First-principles data

At the PBEsol level, a neutral copper-site vacancy (site 2 of 4) in Cu₉ZnGa₂ (P4/mmm) (relative to the pure elements, supercell of 48 atoms) shows an energy of formation of 0.86 eV.